DFT results

crystal, space group, system, theory, D(E) averaged from about 0.4 eV below to about 0.4 eV above E_F [states/eV per atom]
MgLa2Ni2, P4/mbm, "neutral La vacancy, 30-atom cell", r2SCAN+rVV10, 0.690